Computed values

compound, symmetry, system, theory, remark, result, experiment
ZrMnC, P-62m, -, r2SCAN+SOC, -, magnetocrystalline anisotropy constant -0.50 MJ/m³; anisotropy energy E_ani -0.11 meV per magnetic atom, -
MnAuTe4, P2/m, -, r2SCAN+rVV10, -, Au quadrupolar coupling constant C_Q (absolute value) 319 MHz; position of the highest-frequency peak in the gold NQR spectrum 163 MHz, -
La3AuSi3, Imm2, -, r²SCAN, -, EFG tensor eigenvalue V_zz for Au 36.4 ×10²¹ V/m²; Au-site field-gradient asymmetry parameter 0.01; Au quadrupolar coupling constant C_Q (absolute value) 481 MHz; position of the highest-frequency peak in the gold NQR spectrum 240 MHz, -
Cu8Au2Ga, P-1, -, r²SCAN, -, EFG tensor eigenvalue V_zz for Au 3.86 ×10²¹ V/m²; Au-site field-gradient asymmetry parameter 0.29; Au quadrupolar coupling constant C_Q (absolute value) 51.1 MHz; position of the highest-frequency peak in the gold NQR spectrum 25.9 MHz, -
MnGa2MoO8, Cmmm, -, r2SCAN+SOC, -, μ_orb of Mn (spins ∥ [0.28 1 0]) -0.016 μB; Mn orbital moment for magnetization along [4 −1 0] -0.018 μB, -
ordered Ba0.5Sr0.5BiO3, P2_1, -, r2SCAN+SOC, "The undoped crystal's own electrons and holes change the coefficient by 10 μV/K or more up to 10¹⁸ per cm³ at 600 K and up to 10¹⁹ at 900 K, and the second set's often at heavier doping and lower temperature too. Those values, of which some even have their sign reversed, hang on the gap, and on giving electrons and holes the same relaxation time. r2SCAN usually makes a gap too narrow. HSE06 gives these bands a gap of 1.01 eV", intrinsic Seebeck coefficient at 300 K -374 uV/K, -
YCuOSe, P4/nmm, -, GW (G₀W₀@r2SCAN), -, calculated band gap 2.58 eV, "optical gap 2.58 eV (polycrystal, bulk)"
Ni2Rh4IrPt, P4/mmm, 193Ir Mössbauer parameters, r²SCAN, -, quadrupole splitting ΔE_Q of Ir -0.71 mm/s; EFG tensor eigenvalue V_zz for Ir -4.63 ×10²¹ V/m²; Ir-site field-gradient asymmetry parameter 0.00, -
Cd2AuPuO6, C2/m, 197Au Mössbauer spectrum, r²SCAN, -, quadrupole splitting ΔE_Q of Au 1.46 mm/s; EFG tensor eigenvalue V_zz for Au 13.5 ×10²¹ V/m²; Au-site field-gradient asymmetry parameter 0.33, -
CdSe, P6_3mc, p-type carriers, r2SCAN+SOC, "The undoped crystal's own electrons and holes change the coefficient by 10 μV/K or more up to 10¹⁸ per cm³ at 900 K, and the second set's often at heavier doping and lower temperature too. Those values hang on the gap, and on giving electrons and holes the same relaxation time. r2SCAN usually makes a gap too narrow. HSE06 gives these bands a gap of 1.43 eV", peak thermoelectric power factor per relaxation time at 900 K 30 ×10¹⁰ W/(m K² s), -
Sb2S3, P-1, -, r2SCAN+SOC, -, thermoelectric power of the undoped crystal along its lowest-resistivity direction at 900 K -793 uV/K; thermoelectric power of the undoped crystal along its second-best conducting axis at 900 K -110 uV/K; intrinsic S at T = 900 K along the principal axis with the smallest σ 166 uV/K, -
Cr3MnB4, Pmm2, -, r2SCAN+SOC, -, μ_orb of Mn (spins ∥ [−0.13 0 1]) 0.009 μB; μ_orb of Mn (spins ∥ [1 0 0.02]) 0.013 μB, -